Simulation summary

MS-PBEl predicts that YMnPb [P63/mmc] (on the lattice of ScMnPb) has a density of states within about 0.2 eV of the Fermi level of 0.817 states/eV per atom, a spin polarisation near the Fermi level of -50.52 % and a largest spin moment on one atom of 3.666 μB. SCAN predicts that AgAl$_{7}$ [No. 12] (on the lattice of CuAl7) has a density of states within about 0.2 eV of the Fermi level of 0.344 states/eV per atom. GGA-PBEsol predicts that Cs$_{2}$Li$_{2}$Cd$_{2}$Te$_{3}$Se [No. 5] has a bulk modulus of 21 GPa. optB88-vdW predicts that Ru2RhAl3 [Cmmm] has a volume of 13.6 Å³ per atom. revTPSS predicts that Zr$_{3}$PtS$_{4}$Se$_{4}$ [No. 156] (remark: doubtful: it includes the strain energy of another functional's geometry) has an energy of formation of -1.12 eV per atom. rev-vdW-DF2 gives TiRu2Ge [Fm-3m] (+5.4% shear strain between [110] and [001]) a lowest optical phonon at the zone centre (negative if imaginary) of 177.3 cm⁻¹. r²SCAN predicts that La10CuAu [I4/mmm] has an energy of formation of -0.15 eV per atom. GGA-PBEsol predicts that Nb2ZrC3 [Immm] has a density of states within about 0.2 eV of the Fermi level of 0.320 states/eV per atom, a Drude plasma energy (mean over directions) of 6.082 eV and a resistivity times mean free path, ρλ (mean over directions) of 9.666 10⁻¹⁶ Ω m². GGA-PBEsol gives lanthanum scandium oxide (LaScO$_{3}$) [No. 161] a shear modulus (Hill average) of 75.80 GPa, a Young's modulus (Hill average) of 192.3 GPa, an elastic constant C11 of 295.4 GPa, an elastic constant C12 of 135.0 GPa and an elastic constant C13 of 77.94 GPa. MACE-MPA-0 (machine-learned potential) predicts that Co$_{5}$Al$_{4}$Sn [No. 123] has a lowest optical phonon at the zone centre (negative if imaginary) of 81.89 cm⁻¹. DFT-LDA predicts that Mg$_{3}$Cu$_{2}$In [No. 123] has a density of states within about 0.2 eV of the Fermi level of 0.299 states/eV per atom. r²SCAN predicts that Cr$_{3}$MnGa$_{2}$ [No. 99] has a lowest optical phonon at the zone centre (negative if imaginary) of 137.5 cm⁻¹. r2SCAN0 predicts that diphosphorus trisulfide (P$_{2}$S$_{3}$) [No. 31] has a computed band gap of 4.04 eV. SevenNet-0 (machine-learned potential) predicts that Ag$_{2}$Ga$_{2}$SSe$_{3}$ [No. 5] (+0.8% biaxial strain in the (001) plane) has a lowest optical phonon at the zone centre (negative if imaginary) of 32.36 cm⁻¹. MS-B86bl gives HfVB$_{2}$ [No. 38] a density of states within about 0.2 eV of the Fermi level of 0.427 states/eV per atom and a mean Fermi velocity of 4.018 10⁵ m/s. PET-OMat-S (machine-learned potential) predicts that Mg$_{3}$ZnSe$_{3}$Te [No. 6] (on the lattice of Cd3ZnSe3Te) (remark: without LO-TO splitting) has a top optical phonon of 263 cm⁻¹.